Computed values

Fr2NaAlCl6 (francium sodium aluminum chloride) (space group No. 225), (110) surface, 7.3 Å slab by PET-MAD-S 1.6 (machine-learned potential) -> surface energy 0.27 J/m²
SrCoSi (strontium cobalt silicide) (space group No. 129), (100) surface, 9.7 Å slab by LDA (remark: doubtful: it includes the strain energy of another functional's geometry) -> surface energy 1.21 J/m²
Ba2CuO3 (space group Immm), (100) surface, 3.8 Å film by MACE-MPA-0 (machine-learned potential) -> surface energy 0.56 J/m²
LaPdSi (lanthanum palladium silicide) (space group No. 194), (11-20) surface, 8.4 Å slab by HSE06 (remark: doubtful: it includes the strain energy of another functional's geometry) -> surface energy 1.36 J/m²
Hf2ZrTiN4 (hafnium zirconium titanium nitride) (space group No. 156), (11-20) surface, 7.7 Å slab by HSE06 (remark: doubtful: it includes the strain energy of another functional's geometry) -> surface energy 2.56 J/m²
Zr6SiSb2(10-10) slab (space group No. 189), 6.5 Å slab by r²SCAN+SOC (remark: doubtful: it includes the strain energy of another functional's geometry) -> surface energy 1.54 J/m²
Ir2B3 (iridium boride) (space group No. 194), (10-10) surface, 5.4 Å slab by r²SCAN+D3(BJ)-ATM -> surface energy 1.88 J/m²
Sr-Rh compound SrRh2 (space group No. 194), (10-10) surface, 9.3 Å slab by MACE-MPA-0 (machine-learned potential) -> surface energy 1.02 J/m²
La-Rh-Pt-Al compound LaRhPtAl2 (space group No. 129), (100) surface, 6.5 Å slab by PET-MAD-S 1.6 (machine-learned potential) -> surface energy 1.48 J/m²
RbCrSe2 (rubidium chromium selenide) (space group No. 166), (11-20) surface, 5.7 Å slab by PBEsol (remark: doubtful) -> surface energy 0.47 J/m²
V2Se3 (space group P-1), (010) surface, 13.2 Å film by PBEsol (remark: not the ground state) -> surface energy 0.65 J/m²
aluminum antimonide(100) slab (space group No. 136), 11.2 Å slab by r2SCAN -> surface energy 0.43 J/m²
Sn-Hg-Bi compound Sn2HgBi2 (space group No. 2), (100) surface, 8.8 Å slab by HSE12 (remark: doubtful: it includes the strain energy of another functional's geometry) -> surface energy 0.28 J/m²
Au-Ag-Al compound Au4Ag3Al (space group No. 123), (110) surface, 6.3 Å slab by PBEsol -> surface energy 1.10 J/m²
Cs2VF4 (cesium vanadium fluoride) (space group No. 139), (100) surface, 10.6 Å slab by r²SCAN+D3(BJ)-ATM (remark: not the ground state; doubtful: it includes the strain energy of another functional's geometry) -> surface energy 0.51 J/m²
ScZrIrAg (space group F-43m), (110) surface, 7.0 Å film by PBEsol -> surface energy 1.44 J/m²